DFT results

1. Mn5Ge (P21/m, #11): DFT-r2SCAN modulus of rigidity (G) 44 GPa, Young's modulus E 105 GPa
2. Mn3V2Si3O12 (Ia-3d, #230): r2SCAN+U mass density 4.34 g cm⁻³, energy relative to the most stable decomposition products 14 meV/atom